adsorbed SiH3Br on the Mo–Si-terminated t-MoSi2(110) surface (t = tetragonal) was studied in detailed balance with unit sticking on r2SCAN+rVV10//rev-vdW-DF2 (remark: the same calculation in rev-vdW-DF2 missed its lab check on binding energies), where its log10 of the desorption rate constant in s⁻¹ (200 °C) equals -2.3, its log10 of the desorption rate constant in s⁻¹ (300 °C) equals 0.9 and its log10 of the desorption rate constant in s⁻¹ (400 °C) equals 3.2.